First-principles data

MS-B86bl gives aluminum on the tin site in SiSn [Pmna] (1/16 substitution) (remark: doubtful: it includes the strain energy of another functional's geometry) a substitution energy of -0.26 eV.

r²SCAN+SOC gives tin on the magnesium site in Ca4MgIn3 [R-3m] (1/4 substitution) a substitution energy of -0.99 eV.

HSE06 gives zinc on the copper site (site 3 of 3) in Cu2C3S3 [P-1] (1/8 substitution) (remark: doubtful: it includes the strain energy of another functional's geometry) a substitution energy of -0.63 eV.

PBEsol predicts that gallium on the aluminum site (next to 4 Al and 8 Pt) in Pt4CuAl3 [C2/m] (1/12 substitution) has a substitution energy of 0.92 eV.

LDA predicts that zinc on the gallium site (site 1 of 6) in InGa6P7 [R3m] (1/18 substitution) (remark: doubtful: it includes the strain energy of another functional's geometry) has a substitution energy of 0.72 eV.

rVV10 predicts that tellurium on the vanadium site in 1T-vanadium disulfide (1/9 substitution) has a substitution energy of 3.35 eV.

r²SCAN+D3(BJ) gives cadmium on the indium site (site 1 of 2) in KInCl3 [R3] (1/8 substitution) (remark: doubtful) a substitution energy of 0.78 eV.

HSE06 predicts that silicon on the magnesium site in geikielite (magnesium titanate) (1/8 substitution) has a substitution energy of 3.54 eV.

PET-OMat-S (machine-learned potential) gives tellurium on the iridium site in Sr4IrO6 [R-3c] (1/4 substitution) a substitution energy of -1.14 eV.

MACE-MPA-0 (machine-learned potential) predicts that bromine on the oxygen site (site 2 of 4) in RbEuS2O8 [C2/c] (1/32 substitution) has a substitution energy of 1.73 eV.

PET-OMat-S (machine-learned potential) predicts that tantalum on the vanadium site (site 1 of 3) in V5Ni [C2/m] (1/20 substitution) has a substitution energy of 0.16 eV.

MACE-MPA-0 (machine-learned potential) predicts that phosphorus on the tellurium site (3-fold site) in GeBi2Te4 [R-3m] (1/16 substitution) (remark: doubtful: it includes the strain energy of another functional's geometry) has a substitution energy of 1.20 eV.

r²SCAN+SOC predicts that boron on the silicon site in Cu2ZnSiSe2Te2 [C2] (1/4 substitution) (remark: doubtful: it includes the strain energy of another functional's geometry) has a substitution energy of 1.09 eV.

BEEF-vdW gives zinc on the platinum site in Sr2PtPd3 [R-3m] (1/4 substitution) (remark: doubtful: it includes the strain energy of another functional's geometry) a substitution energy of 0.43 eV.

LDA gives selenium on the nitrogen site (next to 1 Al and 3 Ga) in Ga3AlN2P2 [P3m1] (1/8 substitution) (remark: doubtful: it includes the strain energy of another functional's geometry) a substitution energy of 0.78 eV.

r2SCAN gives silver on the zinc site in wurtzstannite CZTS (1/4 substitution) a substitution energy of 1.62 eV.

PBEsol gives Sb substituting for Si in Zr3Pd4Ge2Si2 [C2/m] (1 in 6) a substitution energy of 1.28 eV.

PBEsol predicts that mercury on the zinc site (site 4 of 7) in MgZn7S5Te3 [Cm] (1/14 substitution) has a substitution energy of 1.18 eV.

r2SCAN gives iron on the nickel site (next to 1 Ge and 11 Ni) in Ni8Ge [I4/mmm] (1/24 substitution) a substitution energy of -0.22 eV.

mBEEF predicts that barium on the potassium site in potassium cyanamide [C2/m] (1/14 substitution) (remark: doubtful: it includes the strain energy of another functional's geometry) has a substitution energy of 1.20 eV.

PBEsol gives iridium on the cobalt site in L12 TiCo3 [Pm-3m] (1/24 substitution) a substitution energy of -0.55 eV.

MS1 predicts that I substituting for Se (site 4 of 4) in InGa2TeSe2 [P1] (1 in 12) (remark: doubtful: it includes the strain energy of another functional's geometry) has a substitution energy of 1.49 eV.

PBEsol predicts that chromium on the molybdenum site in Ti3Mo2Ni [P4/mmm] (1/8 substitution) has a substitution energy of 0.35 eV.

r2SCAN predicts that Zn substituting for Mg (next to 3 Mg, 1 Pd and 3 Rh) in Mg6Rh2Pd [P-3m1] (1 in 24) has a substitution energy of -0.15 eV.

TM gives bismuth on the molybdenum site (site 2 of 2) in TiMo2S6 [Cm] (1/6 substitution) (remark: doubtful: it includes the strain energy of another functional's geometry) a substitution energy of 4.33 eV.

optB86b-vdW gives tin on the bismuth site (site 1 of 2) in SiBi4Te7 [P-3m1] (1/16 substitution) (remark: doubtful: it includes the strain energy of another functional's geometry) a substitution energy of 0.03 eV.

PET-OMat-S (machine-learned potential) predicts that gold on the copper site in ZrCuSi2 [P4/nmm] (1/8 substitution) has a substitution energy of 0.33 eV.

PET-OMAD-S (machine-learned potential) gives chlorine on the tellurium site (site 3 of 8) in Cd7ZnTe8 [P3m1] (1/24 substitution) a substitution energy of -0.21 eV.

HSE06 gives tungsten on the titanium site (12-fold site) in Ti6MnP2 [P31m] (1/18 substitution) (remark: doubtful: the cells may differ in a second way, such as a distortion that only some of them made, so their differences needn't come from the stated change) a substitution energy of 0.10 eV.

HSE06 predicts that P substituting for Se in a sheet of SnSe2 (1 in 24) (remark: doubtful: it includes the strain energy of another functional's geometry) has a substitution energy of 2.43 eV.

SevenNet-0 (machine-learned potential) predicts that chlorine on the oxygen site in Ba2OsBiO6 [R-3] (1/18 substitution) (remark: not the ground state) has a substitution energy of 1.23 eV.

PBEsol gives phosphorus on the selenium site (site 3 of 3) in Cd4Se3Te [R3m] (1/12 substitution) a substitution energy of 1.88 eV.